In3Ga2AsNSb3 (space group P1, No. 1) by PBEsol -> mixing energy relative to In3Ga2N2Sb3 and In3Ga2As2Sb3 in the C2 structure 1.578 meV atom⁻¹